Q: What does rev-vdW-DF2 give for Hf1 S6 Se2 Sn2 Zr1 in P3m1 (1 + 1 superlattice)?
A: The average electron effective mass is 0.55 m_0.

Task: estimate the GLLB-SC result for Cd3 Mg1 S2 Se2 in Cmm2 (1 + 1 superlattice).
Answer: average electron effective mass 0.18 m_0

Task: estimate the GLLB-SC result for Mg3 S4 Se2 Zn3 in R3 (1 + 1 superlattice).
Answer: average electron effective mass 0.20 m_0

Task: estimate the LDA result for Au2 Cs1 Rb1 Te2 in Pmm2 (1 + 1 superlattice).
Answer: average electron effective mass 0.38 m_0

Task: estimate the r²SCAN result for chlorargyrite (silver(I) chloride).
Answer: average electron effective mass 0.29 m_0
When AgCl (Fm-3m) is measured, the electron mass is 0.43 m_e (polaron).

Q: What does PBEsol give for Mg1 Se2 Zn1 in Pmc21 (3 + 3 superlattice)?
A: The average electron effective mass is 0.14 m_0.

Task: estimate the PBEsol result for S1 Se2 Zn3 in I-4m2.
Answer: average electron effective mass 0.11 m_0

Q: What does PBE give for HfTiSi2O8 in Cmmm (1 + 1 superlattice)?
A: The average electron effective mass is 0.77 m_0.

Q: What does PBEsol give for Pb2 S2 Se1 Sn2 Te1 in Pm (2 + 2 superlattice) (remark: doubtful: the gap is so narrow that the bands may be inverted)?
A: The average electron effective mass is 0.47 m_0.

Task: estimate the LDA result for Ba2 Se1 Te1 in P4/nmm (4 + 4 superlattice) (remark: doubtful).
Answer: average electron effective mass 0.36 m_0

Task: estimate the SCAN result for CdHgZn2S2Se2 in P3m1 (1 + 1 superlattice).
Answer: average electron effective mass 0.10 m_0

Task: estimate the optB88-vdW result for Ca2 Mg1 Si2 Sr1 in Pmc21 (1 + 1 superlattice) (remark: doubtful: the gap is so narrow that the bands may be inverted).
Answer: average electron effective mass 0.67 m_0